adsorbed HCHO on Ni/Si-terminated NiSi(111) | detailed balance with unit sticking on RPBE//rev-vdW-DF2 (remark: the same calculation in rev-vdW-DF2 missed its lab check on binding energies) | log10 of the rate constant for desorption in s⁻¹ at 200 °C: 1.2 | log10 of the rate constant for desorption in s⁻¹ at 300 °C: 3.9 | log10 of the rate constant for desorption in s⁻¹ at 400 °C: 5.9
wurtzite GaN (P63mc), Cu on Ga's site, charge -1, 1 unpaired electron, no free-carrier scattering, 1e20 defects/cm³ | r2SCAN + T-matrix and Boltzmann transport (remark: this method missed its lab check on dopants that give free carriers; the defect's scattering is probably a little low; leaves out scattering by the defect's spin or reorientation) | mean phonon relaxation rate due to defect scattering at 1 THz: 2.5 ns⁻¹ | mean phonon relaxation rate due to defect scattering at 1.5 THz: 20 ns⁻¹ | mean phonon relaxation rate due to defect scattering at 2 THz: 99 ns⁻¹ | mean phonon relaxation rate due to defect scattering at 3 THz: 120 ns⁻¹ | mean phonon relaxation rate due to defect scattering at 4 THz: 100 ns⁻¹ | mean phonon relaxation rate due to defect scattering at 6 THz: 49 ns⁻¹
reaction CH3* → CH2* + H* on Al-terminated θ-CuAl2(001) precovered with 8.2 CH3 per nm², 1.46 nm² of surface per periodic cell | harmonic transition-state theory on r2SCAN+rVV10//rev-vdW-DF2 (remark: the same calculation in rev-vdW-DF2 missed its lab check on clean surfaces' barriers; the surface itself rearranges; the layer rearranges into a higher form than its reference, and a lower one may exist) | log10 of the forward rate constant in s⁻¹ at 200 °C: -4.7 | log10 of the forward rate constant in s⁻¹ at 300 °C: -1.6 | log10 of the forward rate constant in s⁻¹ at 400 °C: 0.6 | 300 °C reverse rate constant per site at unit coverages, log10(k/s⁻¹): -0.4
Rh (fcc) sigma-3 (112)[1-10] symmetric tilt grain boundary containing Si, 1 solute atom per 0.71 nm² | r2SCAN (remark: this method missed its lab check) | min E_seg vs. substitutional solute in bulk Rh (E_seg < 0: segregation favored): -0.41 eV
LuZn2 (Imma), r²SCAN geometry, a < b < c setting | r2SCAN+SOC | a-axis ρ₀λ figure of merit in the constant-mean-free-path approximation: 11.8 ×10⁻¹⁶ Ω m² | b-axis ρ₀λ figure of merit in the constant-mean-free-path approximation: 13.5 ×10⁻¹⁶ Ω m² | (ρ₀λ)_c, constant mean free path: 17.4 ×10⁻¹⁶ Ω m² | ρλ (constant λ, from direction-averaged σ): 13.9 ×10⁻¹⁶ Ω m²
gas-phase dissociative electron attachment e⁻ + Ta(iPr)Cl4 → TaCl4 + iPr⁻ | r2SCAN-D4//ωB97X-D3(BJ) (remark: not checked against measurements) | thermochemical reaction threshold ΔE(0 K): 2.38 eV
amorphous gallium zinc oxide with an atomic Ga:Zn ratio of 1:2, Ga atom (neighbours O at 1.81, 1.84 and 1.99 Å; nearest metal Zn at 2.68 Å; 1.67 Å from the defect) with the most spin in its sphere at an O vacancy holding one H (charge 0; as H on metal; the missing O was bonded to 3 Ga; nearest metals Ga at 1.7 Å, Ga at 1.9 Å, Ga at 2.1 Å, Zn at 2.6 Å and Zn at 3.4 Å) | LAK on r2SCAN geometries (remark: a learned potential made the glass; it may ionize in a larger cell; this form is never the stable one in HSE06) | local s spin magnetization inside the PAW sphere: 0.113 electrons | l = 1 projected spin population in the atom's PAW augmentation sphere: 0.106 electrons | d spin density integrated over the atom's PAW sphere: 0.007 electrons
a-InGaZnO4 cooled at a rate of 270 × 10¹² K/s, Ga atom (bonded to 4 O; 2.95 Å from the defect) at interstitial H (charge -1; as a hydroxyl; nearest metals Zn at 2.5 Å, In at 2.7 Å, Ga at 2.9 Å, In at 3.0 Å and In at 3.0 Å) | HSE06 on r2SCAN geometries (remark: such values missed their lab check; a learned potential made the glass; it may ionize in a larger cell; metals trap two of the electrons, and in HSE06 such forms are almost never as stable as charge +1) | nuclear quadrupole coupling constant C_Q of ⁷¹Ga: 19.0 MHz
F-43m phase of InP with O-for-P substitution at 6.25% of the P positions (doping level 1.2×10²¹ cm⁻³), periodically repeated neutral impurity, at the pure host's r2SCAN+rVV10 lattice constants, SOC not included | r2SCAN (remark: not checked against measurements; its carriers are neither clearly free nor bound) | calculated mean energy of the in-gap dopant band (VBM = 0): 1.13 eV | calculated lower edge of the impurity band (IB) in the bandgap relative to E_V: 0.23 eV | calculated upper edge of the in-gap impurity band relative to the VBM: 1.28 eV | filling factor of the impurity band within the energy gap: 50 % | fraction of the in-gap impurity band localized on O: 6 % | fraction of the in-gap impurity band localized on the nearest neighbors of O: 39 %
methylated amorphous SiO2 with 2.8 Si-CH3/nm² and 1.4 OH/nm² (model of SiOCH), HfCl4 adsorbed on a full inhibitor layer of bis(dimethylamino)dimethylsilane (bound by SiMe2(NMe2)2 + H* → SiC4H12N* + C2H7N; 0.7 per nm²), cell footprint 1.45 nm² | rev-vdW-DF2//r2SCAN+rVV10 (remark: not checked against measurements; one patch of a glass that a learned potential made; the slab may have a lower form) | adsorption energy of the intact molecule, negative when bound: -0.42 eV
bare Si(100) slab with p(2×2) dimer buckling, Cl atom (in Cl2Zr; bonded to Zr; one of 2 alike) of reacted ZrCl4 (split into Cl2Zr (on Si) and 2 × Cl (on Si)), adsorbed at an areal density of 0.85/nm² | PBEsol ΔSCF on r2SCAN+rVV10 geometries (remark: its lab check passed, but had no case like this; other products may be lower) | Cl 2p3/2 core-electron binding energy (CEBE) from the adsorbate-free substrate's vacuum level on a scale anchored to one measured line: 203.85 eV
VSi2 (P6222), F atom occupying a Si lattice site (F_Si) | LAK + defect scattering theory (remark: not checked against measurements; only the initial slope, as a whole at.% may add far less; another form has nearly the same energy) | average residual resistivity per at.% over crystal directions, dilute limit: 71.0 μΩ cm per at.%
the gas-phase dissociative ionization e⁻ + TaCl3(OH) → TaCl3 + OH⁺ + 2 e⁻ | PBE0-D3(BJ)//ωB97X-D3(BJ) (remark: not checked against measurements; a ground state's spin is unsure) | thermochemical reaction threshold ΔE(0 K): 17.80 eV
the gas-phase dissociative electron attachment e⁻ + FeH2(CO) → FeH(CO)⁻ + H | r2SCAN-D4//ωB97X-D3(BJ) (remark: not checked against measurements; a ground state's spin is unsure) | thermochemical reaction threshold ΔE(0 K): 0.70 eV
a 3-layer stack of MoS2 in AbA BcB CaC stacking, sites lettered from the bottom, anions in capitals, doped by two symmetric gates, carriers at 300 K, atoms held fixed, steps are vacuum above minus below, each extrapolated to the plane midway between the outermost atoms | rev-vdW-DF2 (remark: the same calculation in r2SCAN+rVV10 missed its lab check) | ΔV at n_h = 3×10¹³ cm⁻²: -70.0 mV | ΔV at n_h = 1×10¹³ cm⁻²: -105.0 mV | ΔV at n_h = 0.3×10¹³ cm⁻²: -119.7 mV | built-in potential step without free carriers: -126.3 mV | out-of-plane potential step at electron sheet concentration n_s = 0.3×10¹³ cm⁻²: -112.8 mV | out-of-plane potential step at electron sheet concentration n_s = 1×10¹³ cm⁻²: -85.7 mV
NMe3 adsorbed on bare β-Mo2N(001), undissociated, 0.69 molecules/nm² | vdW-DF2 (remark: the surface is metastable, as it has a lower form) | min. d(N–Mo), adsorbate N to surface Mo: 2.50 Å